LDA gives a neutral vacancy on the chlorine sublattice in Rb₂SbCl₆ (No. 225) (36 atoms/cell) a density of states within about 0.4 eV of the Fermi level of 0.203 states/eV per atom.

RPBE gives CrCTe (No. 31) (remark: doubtful: it includes the strain energy of another functional's geometry) a formation energy of 0.59 eV/atom.

PBE0@PBE predicts that indium(II) sulfide (InS) (No. 187) has a computed band gap of 2.17 eV. As measured, InS (orthorhombic, Pnnm) has a band gap of 1.9 eV.

r2SCAN+D3(BJ)-ATM predicts that gamma-Si3N4 (Fd-3m) has a static dielectric constant of 11.9. Experiment gives Si3N4 (amorphous) a static permittivity of 7.5 (298 K).

PBEsol gives the (10-10) surface of wurtzite AlN (P63mc) (8.1 Å film) an electron affinity of 3.13 eV. When AlN (P63mc) is measured, the electron affinity is 1.9 eV.

PBEsol gives selenium on the antimony site in indium monoantimonide (InSb) (on 1 of 16 sublattice sites) a lattice constant a of 6.517 Å, a mean distance from the doped site to its 4 nearest neighbours of 2.782 Å and a change in volume per atom of -0.147 %.

PBE gives the CsCl-type AlRu(110) surface (t_film = 4.2 Å) a surface energy of 2.38 J/m2.

PBEsol predicts that the (11-20) surface of CaPbS2 (R-3m) (4.1 Å film) has a computed band gap of 2.64 eV.

PBE gives carbon on the nitrogen site in anti-NiAs-type niobium(III) nitride (on 1 of 18 sublattice sites) a density of states within about 0.4 eV of the Fermi level of 0.244 states/eV per atom.

LDA gives the (110) surface of MnNiAl2 (P4/mmm) (5.9 Å film) a net magnetic moment of 0.65 μB/atom.

PBEsol predicts that SnSiO₄ (No. 30) has a volume of 9.8 Å³/atom.

PBEsol gives Sc3AlO6 (R3) a mean electron effective mass of 2.32 m_e.

PBEsol gives Ni₆CuAu₅ (No. 25) a volume of 15.0 Å³/atom.

PBEsol predicts that a neutral vacancy on the niobium sublattice in YNbSi₄ (No. 38) (30 atoms/cell) has a density of states within about 0.4 eV of the Fermi level of 0.321 states/eV per atom.

PET-OMat-S (machine-learned potential) gives the (0001) facet of metallic silver (Ag) (No. 166) (t_film = 7.1 Å) a surface energy of 0.72 J/m2. When Ag (Fm-3m) is measured, the mean surface energy is 1.14 J/m² (crystal-vapor).

optB88-vdW predicts that Ge₃SiO₈ (No. 10) has a hole mass (harmonic mean over directions) of 1.359 m_e.

PBEsol gives FeCoB2 (Pmn21) a density of states within about 0.2 eV of the Fermi level of 0.615 states/eV per atom, a spin polarisation near the Fermi level of -66.60 % and a largest spin moment on one atom of 1.214 μB.

PBE gives strontium on the lanthanum site (8-fold site) in La₅Pb₃ (No. 193) (on 1 of 20 sublattice sites) a substitution energy of 0.17 eV.

PET-MAD-S 1.6 (machine-learned potential) predicts that testibiopalladite (PdSbTe) has a formation energy of -0.37 eV/atom.

r2SCAN gives molybdenum on the tantalum site in TaV₄Cr (No. 216) (on 1 of 4 sublattice sites) a substitution energy of 0.50 eV.

PBEsol gives indium on the tin site (4-fold site) in SnCSi (No. 156) (on 1 of 8 sublattice sites) a substitution energy of 0.18 eV.

PBE gives N substituting for C (next to 3 Nb and 3 Ti) in Ti3NbAl2C2 (P3m1) (1 in 8) a substitution energy of -1.40 eV.

PET-OMat-S (machine-learned potential) predicts that antimony on the tin site in ZrSnSe₄ (No. 10) (at -3% equibiaxial strain parallel to the (100) plane ({0001} in the hexagonal setting), 1 of every 4 replaced) (remark: doubtful: it includes the strain energy of another functional's geometry) has a substitution energy of 0.42 eV.

rSCAN gives a neutral As vacancy in SrMn2As2 (P-3m1) (under -1.6% of biaxial strain in the (0001) plane (on the ordered crystal's own axes), 30-atom cell) a net spin moment of the cell of 0.352 μB and a largest spin moment on one atom of 4.131 μB.